scandium trialuminide [No. 221], Cu₃Au-type, simple shear on the (001) plane in the [110] direction, other stress components relaxed
functional: DFT (r2SCAN)
remark: not checked against measurements; approximate; only a few wavevectors were tested
soft-phonon-limited theoretical strength (true stress): 11.9 GPa
engineering shear strain at the onset of instability: 21.2 %

quicklime [No. 225], pure shear stress on the (111) plane in the [11-2] direction
functional: DFT (r2SCAN)
remark: not checked against measurements; approximate; only a few wavevectors were tested
soft-phonon-limited theoretical strength (true stress): 15.2 GPa
engineering shear strain at the onset of instability: 19.2 %

iridium monosilicide [No. 62], MnP-type, b < a < c, uniaxial tension along [010], all other stress components relaxed
functional: DFT (r2SCAN)
remark: not checked against measurements; approximate; only a few wavevectors were tested
true stress at the onset of the first instability (elastic): 12.4 GPa
tensile engineering strain at first instability: 15.3 %